Calculated properties

harmonic transition-state theory on rev-vdW-DF2 run on C2H4* + O* -> CH2CH* + OH* on Cu (111) (remark: this method missed its lab check on barriers) finished: log10(k_f/s⁻¹) at 200 °C, per site at unit coverages = 3.3, log10(k_f/s⁻¹) at 300 °C, per site at unit coverages = 4.8, log10(k_f/s⁻¹) at 400 °C, per site at unit coverages = 6.0, log10(k_rev/s⁻¹) at 300 °C, per site at unit coverages = 5.7
LAK on r²SCAN geometries run on amorphous In-Ga-Zn oxide (In:Ga:Zn = 2:1:1), O atom (bonded to 3 In; 3.93 Å from the defect) at an O vacancy holding two H (charge +2; as one H on metal and a hydroxyl; the missing O was bonded to 4 In; nearest metals In at 2.0 Å, In at 2.3 Å, In at 2.4 Å, In at 2.7 Å and In at 3.6 Å) (remark: such values missed their lab check; a learned potential made the glass) finished: C_Q(¹⁷O) = -4.77 MHz
r²SCAN (VASP) run on gallium monoarsenide (F-43m), Si_As at the ISF on the (111) plane, charge state -1 finished: Bader charge on Si at the site closest to the fault plane = -0.1 e, closest silicon–gallium contact at the position nearest the plane of the fault = 2.379 Å, distance of the Si atom from its nominal position when occupying the site nearest the fault plane = 0.00 Å, Bader charge of Si far from the fault = -0.1 e, minimum Si–Ga distance far from the fault plane = 2.375 Å, Si off-site displacement (far from the fault plane) = 0.00 Å
rev-vdW-DF2 run on substitutional Ga at the Mo site 2.4 Å below the Si-terminated (10-11) surface of hexagonal MoSi2 (remark: metastable, as a structure with a displaced host atom lies lower) finished: height of the gallium atom over the uppermost atoms of the pristine surface = -2.41 Å, shift of Ga from its lattice site = 0.26 Å, shortest Ga–Si distance = 2.56 Å, shortest Ga–Mo distance = 2.97 Å, Ga Bader charge = 0.17 e, maximum relaxation distance of any host atom = 0.40 Å
r²SCAN+SOC + Boltzmann transport with a constant mean free path run on YPd2Ga (Pnma), DFT structure at the r2SCAN level, a axis longest and c shortest (remark: not checked against measurements) finished: orbital MR (B ⊥ I, Bλ = 100 T nm, three-axis average) = 4.2 %, orbital MR (B ⊥ I, Bλ = 1000 T nm, three-axis average) = 80 %, longitudinal orbital magnetoresistance Δρ/ρ at Bℓ = 100 T nm, averaged over three axes = 1.4 %, longitudinal orbital magnetoresistance Δρ/ρ at Bℓ = 1000 T nm, averaged over three axes = 20 %
optB88-vdW//rev-vdW-DF2 run on reaction 5 TaN(s) + (CH3)3CNH2(g) → Ta5N6(s) + 5/4 C(s) + 11/4 CH4(g) (remark: not checked against measurements) finished: ΔE_elec of reaction = -1.55 eV, ΔG at 200 °C with each gas at 1 bar = -2.92 eV, ΔG at 300 °C with each gas at 1 bar = -3.15 eV, ΔG at 400 °C with each gas at 1 bar = -3.38 eV
TASK run on Si(001) substrate with a SiO2 interfacial layer (IL) under Hf0.5Zr0.5O2, interface 2, the first interface of SiO2 with Hf0.5Zr0.5O2 (remark: one small model of the interface; the same calculation in HSE06 missed its lab check) finished: VBM of a-SiO2 referenced to the VBM of a-Hf0.5Zr0.5O2 = -0.39 eV, conduction band minimum of amorphous Hf0.5Zr0.5O2 relative to the conduction band minimum of amorphous SiO2 = -3.12 eV
transition-state theory on r²SCAN+rVV10 run on amorphous SiO2 with 4.1 Si-CH3 per nm², HfCl4 adsorbed, 1.45 nm² cell, gas at 10 Pa (remark: not checked against measurements; one patch of a glass that a learned potential made; the slab may have a lower form) finished: log10 of the fractional coverage of physisorbed or chemisorbed intact molecules in equilibrium with the gas at 250 °C, not counting reactions = -4.7
DFT-r2SCAN run on amorphous InGaZnO4, O atom (bonded to 1 In, 1 Ga and 2 Zn at 1.85 to 2.23 Å), defect-free, quenched sample 4 (remark: such values missed their lab check; a learned potential made the glass) finished: C_Q(¹⁷O) = 2.26 MHz, quadrupole asymmetry parameter η = 0.77
harmonic transition-state theory on rev-vdW-DF2 run on reaction CoO(iPr-amd)* → Co(iPr-amd)* + O* on Co(0001), iPr-amd: N,N'-diisopropylacetamidinate (remark: this method missed its lab check on barriers; the saddle has no imaginary mode on a rigid slab; the barrier may be far too high, as the path may not begin at the reactant's lowest pose) finished: log10 k_fwd (s⁻¹) at 200 °C = 3.5, log10 k_fwd (s⁻¹) at 300 °C = 5.1, log10 k_fwd (s⁻¹) at 400 °C = 6.3, log10(k_rev/s⁻¹) at 300 °C, per site at unit coverages = 7.2
DFT-r2SCAN run on heavily doped GaAs (F-43m) with 1.56% substitution of Ga by Si ([Si] = 3.4×10²⁰ cm⁻³), neutral dopants on a regular lattice, r2SCAN cell of the dopant-free crystal, SOC off (remark: the same calculation in HSE06 missed its lab check; the sampled k-points may miss some valleys) finished: E_F − E_V = 1.525 eV, absorption-edge blueshift = 0.642 eV, optical m* for n-type carriers = 0.181 m_e, unscreened plasma energy ħω_p = 1.62 eV
r²SCAN ΔSCF on r²SCAN+rVV10 geometries run on β-Si3N4(0001) with 6.0 NH2 and 6.0 NH per nm², O atom (in C4H8O; bonded to C, and to Si of the surface) of reacted butanal (turned into C4H10NO (with NH2 from the slab, on Si)), coverage 0.67 per nm² (remark: not checked against measurements; other products may be lower) finished: core-level O 1s binding-energy shift (relative to O bonded to C in gaseous butanal) = -2.38 eV, initial-state part of the O 1s shift (relative to O bonded to C in gaseous butanal) = -0.83 eV, final-state (screening) part of the O 1s shift (relative to O bonded to C in gaseous butanal) = -1.55 eV